{"formula": "BaPt4Ge12 (barium platinum germanide)", "sg": "Im-3", "case": "Zn incorporated on the Pt sublattice (Zn_{Pt}), 1 out of 8", "xc": "PET-MAD-S 1.6 (machine-learned potential)", "substitutional energy [eV]": 1.84}
{"formula": "Ba-Sr-Mg-Pd compound BaSrMgPd", "sg": "R3m", "case": "(11-20) surface plane, 6.9 Å thick", "xc": "AM05", "γ_surf [J/m2]": 0.64}